Calculated properties

Crystal, Space group, Case, Theory, Remark, Result
Au4PdSr, "P-6m2, no. 187", "substitutional Na impurity at the Sr site, substitution level 1/6", hybrid DFT (HSE06), doubtful, DOS within ~0.4 eV of EF 0.187 states/eV per atom
Y3Rh2AgIn3, P-62m, -, MN15-L, -, DOS within ~0.4 eV of EF 0.582 states/eV per atom
SnInNi3S2, "R-3m, no. 166", -, DFT (PBEsol), -, DOS within ~0.4 eV of EF 0.484 states/eV per atom
Pd5RuNb2, "Pbam, no. 55", "neutral Pd vacancy defect (site 2 of 3), supercell size: 32 atoms", hybrid DFT (HSE06), -, DOS within ~0.4 eV of EF 0.441 states/eV per atom
La2RhAu3Zn4, P-4m2, "neutral Au vacancy (4-fold site), 30-atom cell", r2SCAN+SOC, -, DOS within ~0.4 eV of EF 0.565 states/eV per atom
Cu2Pb3SrO4F4, "Amm2, no. 38", -, hybrid DFT (HSE06), -, DOS within ~0.4 eV of EF 0.093 states/eV per atom
CrMo5W2N8, "P3m1, no. 156", "substitutional P impurity at the N site (site 2 of 8), P doping level: 3.12%", r2SCAN+rVV10, -, DOS within ~0.4 eV of EF 0.442 states/eV per atom
Mg2Co3Ga, R-3m, -, HISS, -, DOS within ~0.4 eV of EF 0.214 states/eV per atom; spin polarisation of the electronic states near the Fermi level 21.84 %; maximum atom-resolved spin moment 1.982 μB